Calculated properties

formula	system	theory	remark	result
(101)-oriented α-cristobalite SiO$_2$ with 4.9 single surface silanol groups per square nanometer	etch step (*O)3HfF + HF(g) → (*O)2HfF2···*OH (HF adding across the Hf-O back bond; Hf in place of the reacting Si atom), 1.63 nm² cell	HSE06-D3(BJ)//r2SCAN+rVV10	not checked against measurements	ΔE$_{ads}$ prior to reaction (< 0 when bound) -0.74 eV; energy of the product state with respect to the non-interacting reactants -0.78 eV; reaction energy at the most favourable site found (product relative to separated reactants) -1.23 eV
otherwise H-covered Si(001)-2×1	reaction AsH2C(CH3)3(g) → AsHC(CH3)3* + H* (dissociative adsorption) at the two atoms of one dimer (bare Ge and bare Ge), 2.36 nm² cell	rev-vdW-DF2//r2SCAN+rVV10	not checked against measurements	adsorption energy of the reactant before it reacts (negative values mean binding) -1.09 eV; overall reaction energy, from the separated reactants to the product -1.83 eV
otherwise Cl-terminated Si(001)-(2×1)	reaction Si2H6(g) → Si2H5* + H* (dissociative adsorption) at the two atoms of one dimer (bare Si and bare Si), 2.36 nm² cell	r2SCAN+rVV10	not checked against measurements	adsorption energy of the reactant before it reacts (negative values mean binding) -0.70 eV; overall reaction energy, from the separated reactants to the product -2.47 eV
bare (0001) surface of β-Si$_3$N$_4$	etch step *NH + HF(g) → F (on 1 Si) + *NH-H (HF splitting its H-F bond; once the site has reacted with 1 HF), 1.50 nm² cell	RPBE//r2SCAN+rVV10	not checked against measurements; the surface is metastable, as it has a lower form	ΔE$_{ads}$ prior to reaction (< 0 when bound) -0.11 eV; energy of the product state with respect to the non-interacting reactants -2.10 eV
pristine rutile TiO$_2$(110)	ligand transfer O* + NbF5 → O-NbF4* + F*, which hands F to a top Ti atom (originally bonded to 5 O), 1.15 nm² cell	rev-vdW-DF2//r2SCAN+rVV10	not checked against measurements; sensitive to the slab's thickness	ΔE$_{ads}$ before reaction (negative if bound) -1.54 eV; reaction energy ΔE$_r$ from the isolated reactants to the product -1.67 eV; reaction energy relative to the separated reactants, at the most favorable site found -2.34 eV